Computed values

Calculations on TiTaNbCo9 (space group P4mm) (-2% biaxial strain in the (001) plane) with PET-OMat-S (machine-learned potential) yield a strain energy Es of 8.923 meV/atom and a mean in-plane stress σ∥ (positive = tensile) of -6.234 GPa.
Calculations on NbWS3Te (space group #156) with PBE+D3(BJ) yield a mean atomic volume of 19.5 Å³/atom.
With PBE, we obtain for ScNbC2 (space group #166) (+1% biaxial strain parallel to (0001), zero out-of-plane strain) a mean nearest-neighbor separation of 2.269 Å, a shortest C–neighbor distance in the first coordination shell of 2.247 Å and a first-shell C bond distance (max.) of 2.336 Å.
With PET-OMat-S (machine-learned potential), we obtain for NbPO5 (space group P4/nmm) (-2% biaxial strain in the (001) plane) a strain energy Es of 8.942 meV/atom and a mean in-plane stress σ∥ (positive = tensile) of -5.578 GPa.
Calculations on Ta6NbC7 (space group #166) (+2% equibiaxial strain in (0001)) with PBEsol yield a perpendicular strain ε⊥ along the (0001) normal of -1.445 %.
With LDA, we obtain for ordered Ge0.75Si0.25 (space group #187) (+3% [0001] uniaxial strain, lateral dimensions fixed) a strain energy Es of 9.778 meV/atom and a longitudinal stress in uniaxial tension (+) or compression (−) of 4.631 GPa.
Calculations on ZrSiC2 (space group #186) with optB88-vdW (remark: doubtful: it includes the strain energy of another functional's geometry) yield a ΔEf of -0.06 eV per atom.
With LDA, we obtain for LaLuO3 (space group P3m1) a ΔEf of -3.73 eV per atom.
Calculations on an isolated sheet of ScGe2SbS5 with PBE (remark: doubtful) yield an IP of 6.42 eV.
With r2SCAN, we obtain for Hf2SiN4 (space group #227) (+1% equibiaxial strain in (111)) a strain energy Es of 3.607 meV/atom and a mean in-plane stress σ∥ (positive = tensile) of 5.210 GPa.
With PBE, we obtain for WMoCuAl5 (space group #123) (+1.5% equibiaxial strain in (110)) a unit-cell edge length a of 3.799 Å, a unit-cell parameter c of 8.416 Å, a mass density of 6.539 g/cm3, a mean nearest-neighbor separation of 2.661 Å, a shortest W–neighbor distance in the first coordination shell of 2.661 Å and a first-shell W bond distance (max.) of 2.759 Å.
With HSE06@PBE, we obtain for K4CdP2 (space group #166) a calculated smallest valence-to-conduction band gap at the same k-point of 1.773 eV.
With PBEsol, we obtain for magnesium silicon arsenide (space group #166) (+2% equibiaxial strain in (0001)) a mean atomic volume of 19.1 Å³/atom.
With HSE06@PBE, we obtain for CdSnO2 (space group #99) (in the ZnSnO2 lattice) a calculated smallest valence-to-conduction band gap at the same k-point of 1.538 eV.
With r2SCAN, we obtain for wurtzite Si0.5Ge0.5 a ΔEf of 0.03 eV per atom.
Calculations on ordered AlP0.5As0.25Sb0.25 (space group #8) (uniaxial strain ε = -1.5% along [010]) with PBE yield a mean atomic volume of 23.5 Å³/atom.
With HSE06@PBE, we obtain for BaPbSn2O6 (space group #38) a calculated VBM–CBM gap of 2.70 eV.
With PBEsol, we obtain for In2GaP3 (space group #156) (+0.5% equibiaxial strain in (0001)) an average electron effective mass of 0.07 m₀.
With HSE06@PBE, we obtain for an isolated sheet of Cd3Pb2SiCl18 a CBM depth below vacuum of 5.97 eV.
Calculations on Au3AgSb (space group #10) with LDA yield a ΔEf of 0.12 eV per atom.
Calculations on cubic LaAlO3 (space group Pm-3m) (-2% biaxial strain in the (111) plane) with r2SCAN yield an average electron effective mass of 0.54 m₀.
With r2SCAN, we obtain for anatase-type zirconia (+2% biaxial strain parallel to (001), zero out-of-plane strain) a lowest optical-branch frequency at the BZ center (negative for an imaginary mode) of 135.4 1/cm, an average high-frequency dielectric constant of 4.134, a direction-averaged n(0) of 2.033 and a linear birefringence (e-ray index minus o-ray index) of -0.024. Experimentally, unstrained ZrO2 (baddeleyite, P21/c) has a size of the birefringence of 0.07 (single crystal, at 589 nm). Experimentally, unstrained ZrO2 (phase not stated) has an electronic permittivity of 4.8 (from refractive index squared) and a refractive index of 2.05.
With MACE-MPA-0+D3(BJ) (machine-learned potential), we obtain for NaBaIn3P4 (space group #215) a mean atomic volume of 28.9 Å³/atom.
With PBE, we obtain for ordered Mg0.375Zn0.625O (space group #44) (+1.5% biaxial strain parallel to (010), zero out-of-plane strain) a mean nearest-neighbor separation of 1.991 Å, a shortest O–neighbor distance in the first coordination shell of 1.984 Å and a first-shell O bond distance (max.) of 2.077 Å.